First-principles data

## InGa2YN4 [P3m1]
PET-MAD-S 1.6 (machine-learned potential) results
formation energy: -0.66 eV per atom

## ZnGa2S4 [R3m]
MACE-MPA-0+D3(BJ) (machine-learned potential) results
formation energy: -0.72 eV per atom

## Sc2ZrAs2S2 [Pmmm]
SevenNet-l3i5 (machine-learned potential) results
formation energy: -1.34 eV per atom

## In2Ga2SeTe3 [Fmm2]
r²SCAN results
remark: doubtful: it includes the strain energy of another functional's geometry
formation energy: -0.39 eV per atom

## GeSi5 [C2/m]
PET-OMat-S (machine-learned potential) results
formation energy: 0.02 eV per atom

## Cd3ZnS4 [P3m1]
rev-vdW-DF2 results
formation energy: -0.77 eV per atom

## Lu2Mn3Si6 [Cmmm]
GGA-PBE results
formation energy: -0.31 eV per atom

## WCo3GeSi3 [R3]
GGA-PBE results
formation energy: -0.28 eV per atom

## MgAl2N2F2 [F-43m]
PW91 results
remark: doubtful: it includes the strain energy of another functional's geometry
formation energy: -1.94 eV per atom

## Cu5In [Pmm2]
LDA results
formation energy: 0.10 eV per atom

## WRu3O8 [P2/m]
LDA results
formation energy: -1.74 eV per atom

## L12-ordered Cu3Ag
rVV10 results
remark: doubtful: it includes the strain energy of another functional's geometry
formation energy: 0.11 eV per atom

## In5AlP2As4 [Cm]
GGA-PBEsol results
remark: doubtful: it includes the strain energy of another functional's geometry
formation energy: -0.23 eV per atom

## W3Al [Pm-3n]
rVV10 results
formation energy: -0.05 eV per atom

## Mn3AlC [Pm-3m]
GGA-PBEsol results
formation energy: -0.25 eV per atom

## TaNb2PO10 [P4mm]
GGA-PBEsol results
formation energy: -2.44 eV per atom

## ErNbInC [P63mc]
SevenNet-0 (machine-learned potential) results
formation energy: -0.49 eV per atom

## cobalt monosilicide [Fm-3m]
revPBE results
formation energy: 0.15 eV per atom
experiment: CoSi (P213): formation enthalpy -100.4 kJ/mol, or -0.5203 eV/atom (298 K)

## NaLiHgTe2 [P-4m2]
PET-MAD-S 1.6 (machine-learned potential) results
formation energy: -0.67 eV per atom

## NbVN2 [Ama2]
GGA-PBEsol results
formation energy: -1.26 eV per atom

## TaMoGe2Si2 [Amm2]
MACE-MPA-0 (machine-learned potential) results
formation energy: -0.28 eV per atom

## PdNiSi2 [Pmn21]
SevenNet-0 (machine-learned potential) results
remark: doubtful: it relaxed to a cell whose proportions differ from the given one's by over 8%
formation energy: -0.50 eV per atom

## Sb2SeTe2 [Cm]
SevenNet-0 (machine-learned potential) results
remark: doubtful: it includes the strain energy of another functional's geometry
formation energy: -0.12 eV per atom

## Na4Cd2CS2 [P4/mmm]
GGA-PBEsol results
remark: doubtful: it includes the strain energy of another functional's geometry
formation energy: -0.04 eV per atom